{"formula": "Fe_6 on clean Si(100)-p(2×2) with buckled dimers", "case": "lowest form found, unreacted with the surface", "xc": "r2SCAN+rVV10", "remark": "this method missed its lab check; an atom lies within the surface; the lowest form lies wholly beneath the top layer; includes a change of depth between the clusters; the intact adatom is only metastable; a larger cell may hold a lower, longer shape; rests on an intact structure that is metastable against reacting with the surface; its magnetic state differs between methods; the flat form isn't level", "dissociation energy for loss of one atom as an isolated adatom [eV]": 0.78}
{"formula": "TiN(100) with Hf in place of one Ti atom 0.2 Å below the surface", "xc": "rev-vdW-DF2", "remark": "this method missed its lab check on pure metals", "substitutional formation energy E_form (Hf supplied by solid hafnium, Ti removed to solid titanium) [eV]": -0.19, "ΔE_seg (this site minus the equivalent site at 4.2 Å depth) [eV]": -0.45}
{"formula": "SiO2 on fully strained Si0.5Ge0.5(001) (a_∥ = a_Si)", "case": "Si dangling bond (backed by two Si and one Ge, a centre of the Pb family) near the interface, 0.9 Å into the Si0.5Ge0.5 from interface 1, total charge -1, reaction: Si-H + H in a bond of the channel → bare Si + H2", "xc": "DFT-r2SCAN", "remark": "one path at one site in one model; the bonds that change differ from those named; the same calculation in HSE06 missed its lab check", "forward activation energy [eV]": 0.81}
{"formula": "periodic bulk crystal of SrF2", "sg": "Fm-3m", "case": "etch reaction SrF2(s) + NH3(g) → SrF(NH2)(g) + HF(g)", "xc": "r2SCAN+rVV10", "overall reaction energy per removed atom [eV]": 6.32}